DFT results

Task: estimate the DFT-r2SCAN result for an O atom (bonded to 2 In and 1 Ga; to 3 In and 1 Ga without the defect; 2.83 Å from the defect) at interstitial H (charge -1; as H on metal; nearest metals In at 1.9 Å, In at 2.0 Å, Ga at 2.8 Å, Ga at 3.2 Å and In at 3.4 Å) in indium gallium oxide (amorphous, 3 In per 1 Ga) (remark: such values missed their lab check; a learned potential made the glass; usually not the lowest form at this charge).
Answer: ¹⁷O QCC (C_Q) 5.42 MHz and electric-field-gradient (EFG) asymmetry η 0.30

Task: estimate the scalar-relativistic LDA result for an isolated Na⁰–Xe⁰ atom pair (most stable electronic state found, E = 0 for the dissociated atoms) (remark: not checked against measurements; the basis may hold a barely bound electron too tightly).
Answer: pair interaction energy at an interatomic distance of 0.35 Å 2983.2 eV

Q: What does r2SCAN + spin-orbit coupling give for rock-salt HfN (remark: not checked against measurements)?
A: The e-ph coupling constant is 0.968, the transport lambda from the Eliashberg transport spectral function, 2∫α²_trF(ω)/ω dω is 1.35 and the Allen-Dynes logarithmic average phonon frequency is 21.9 meV.

Task: estimate the r2SCAN+rVV10 on rescaled PBEsol geometries result for the (3 0 1) face of cubic NiAl intermetallic (Pm-3m) (miscut from aluminum-terminated (100), not reconstructed, second most favorable edge in PBEsol at the middle of the chemical potential range, most undercoordinated atom Al with 6 neighbors, 0.5 Al atoms per period above the bulk-plus-terrace count) (remark: not checked against measurements; may include a rearrangement that the flat terrace's cell can't make).
Answer: surface formation energy (chemical potentials midway between the pure elements' limits) 2.64 J m-2